Computed values

r2SCAN gives CeSi in Pnma a density of 5.71 g/cm³, an energy above competing phases of 11 meV/atom, a cohesive energy of 5.06 eV/atom and a states at Fermi level of 1.15 per eV per atom. In experiments on it, the density is 5.67 g/cm³ (X-ray density).